* ZrB2 (P6/mmm), dissolved Cu, rich limits set by the pure elements or spontaneous vacancies, ignoring other compounds: PBEsol on r2SCAN geometries (remark: the same calculation in r2SCAN missed its lab check; may not be converged with the cell's size; this route is in doubt) equilibrium activation energy of diffusion by Zr vacancies, from its most stable site (Zr-rich) 14.30 eV, equilibrium activation energy of diffusion by Zr vacancies, from its most stable site (B-rich) 6.87 eV